Computed values

[r2SCAN meta-GGA] Br2 Cs2 F4 Hf1 (C2/m): average distance from Cs to its 4 nearest neighbors = 3.052 angstrom